First-principles data

NaBr(100) (Fm-3m) on InN(11-20) (P63mc) / r2SCAN+rVV10 / interface separation energy: 1.00 J/m2 / minimum interfacial distance: 2.35 Å / potential step due to the interface dipole: -0.965 eV